| Formula | Space group | Case | Method | Remark | Result |
|---|---|---|---|---|---|
| single Ru adatom on the Mo_0.75Au_0.25 top layer of Mo(110) | - | - | PBEsol | not checked against measurements; the added element's arrangement is assumed | hopping diffusion barrier in the easiest direction 1.447 eV; barrier for exchange with a surface atom 0.804 eV |
| a-ZrO₂ | - | reaction Zr-O + H2O → Zr-OH + H-O of one molecule with one Zr-O bond, before reaction, molecule adjacent to a single bond of length 2.01 Å selected for low TS energy, target Zr bound to 7 O, departing O bound to 2 Zr with a bond angle of 150° | r2SCAN+rVV10 | a learned potential made the glass; other bonds change too | Bader charge of the attacked Zr 2.68 e; Bader charge of the leaving O -1.27 e; Bader charge of the molecule's O -1.35 e; Bader charge of the transferred H 0.66 e |
| YRh4B4 | P42/nmc | r2SCAN structure | HSE06 | - | mean Fermi velocity 4.51 ×10⁵ m/s |
| Ge-doped tetragonal ZrO₂ (P42/nmc) with 6.25% of the cation sites substituted | - | in-plane cell vectors of the polar phase's (001) plane scaled by -2% biaxial strain, own orientation of lowest energy, one special quasi-random Zr₃₀Ge₂O₆₄ cell | HSE06 on r2SCAN+rVV10 geometries | not checked against measurements | highest filled level relative to the polar Pca21 film's (aligned at the anions) -0.14 eV; lowest empty level relative to the polar Pca21 film's (aligned at the anions) 0.32 eV |